{"formula": "Cs2Ge2I2ClBr3", "sg": "P1", "xc": "DFT-LDA", "mean nearest-neighbour distance of I [Å]": 2.854}
{"formula": "SnPI", "sg": "Cm", "xc": "DFT (PBEsol)", "mean nearest-neighbour distance of I [Å]": 2.960}